Calculated properties

We ran DFT-r2SCAN on FeNi6Zn2 (space group P-62m) and found that its unscreened plasma energy of free electrons is 5.32 eV, its least unscreened plasma energy over polarisations is 4.62 eV, its lowest plasmon is 12.79 eV, its plasmonic quality −ε1/ε2 at 633 nm is 0.33, its sunlight absorbed by an opaque piece is 33 % and its daylight through a 10 nm film is 21 %.
When the Sc-Mg-Ru compound ScMg2Ru (space group P4mm) is calculated with DFT-r2SCAN, the unscreened plasma energy of free electrons is 4.37 eV, the least unscreened plasma energy over polarisations is 4.27 eV, the lowest plasmon is 12.49 eV, the sunlight absorbed by an opaque piece is 41 %, the daylight through a 10 nm film is 26 % and the width of hyperbolic range is 0.00 eV.
When the Rh-Ag-Zn-Ga compound Rh4AgZnGa2 (space group P4/mmm) is calculated with DFT-r2SCAN, the unscreened plasma energy of free electrons is 5.69 eV, the lowest plasmon is 18.46 eV, the plasmonic quality −ε1/ε2 at 633 nm is 0.04, the sunlight absorbed by an opaque piece is 40 %, the daylight through a 10 nm film is 25 % and the width of hyperbolic range is 0.00 eV.
When Y6SiP2Se3 (space group C2/m) is calculated with DFT-r2SCAN, the unscreened plasma energy of free electrons is 4.10 eV, the least unscreened plasma energy over polarisations is 3.71 eV, the lowest plasmon is 16.49 eV, the sunlight absorbed by an opaque piece is 63 %, the daylight through a 10 nm film is 55 % and the width of hyperbolic range is 0.00 eV.
When Sc8PTe3S3 (space group R-3m) is calculated with DFT-r2SCAN, the unscreened plasma energy of free electrons is 2.23 eV, the least unscreened plasma energy over polarisations is 1.08 eV, the lowest plasmon is 17.44 eV, the sunlight absorbed by an opaque piece is 53 %, the daylight through a 10 nm film is 43 % and the width of hyperbolic range is 0.00 eV.
When the Fe-Pt compound Fe5Pt4 (space group I4/mmm) is calculated with DFT-r2SCAN, the unscreened plasma energy of free electrons is 5.65 eV, the least unscreened plasma energy over polarisations is 5.41 eV, the plasmonic quality −ε1/ε2 at 633 nm is 0.11, the sunlight absorbed by an opaque piece is 35 %, the daylight through a 10 nm film is 17 % and the width of hyperbolic range is 0.00 eV.
We ran DFT-r2SCAN on the strontium iridium platinum antimonide Sr2IrPt3Sb4 (space group P-4m2) and found that its unscreened plasma energy of free electrons is 4.12 eV, its least unscreened plasma energy over polarisations is 2.41 eV, its lowest plasmon is 14.03 eV, its plasmonic quality −ε1/ε2 at 633 nm is 0.26, its sunlight absorbed by an opaque piece is 44 % and its daylight through a 10 nm film is 38 %.
When the Pd-Pt compound Pd3Pt2 (space group I4/mmm) is calculated with DFT-r2SCAN, the unscreened plasma energy of free electrons is 6.94 eV, the least unscreened plasma energy over polarisations is 6.50 eV, the plasmonic quality −ε1/ε2 at 633 nm is 1.1, the sunlight absorbed by an opaque piece is 22 %, the daylight through a 10 nm film is 20 % and the width of hyperbolic range is 0.00 eV.